DFT results

r2SCAN+rVV10 run on C6H9ClCuN2O4 (space group P-1) finished: elastic constant (C11) = 23.0 GPa, elastic constant (C12) = 14.7 GPa, elastic constant (C13) = 16.2 GPa, elastic constant (C22) = 84.7 GPa, elastic constant (C23) = 18.6 GPa, elastic constant (C33) = 28.7 GPa
r2SCAN+rVV10 run on monoclinic In3 Np1 Te6 Y2 (space group C2/m, no. 12) finished: volume = 33.8 Å³/atom
r2SCAN meta-GGA run on NaFeO2 (space group P41212) finished: mean spins with what they induce (Fe) = 4.61 μB
r2SCAN+rVV10 run on monoclinic Cs2 Ge1 Se3 (space group C2/m, no. 12) finished: distance to the next valence band = 0.01 eV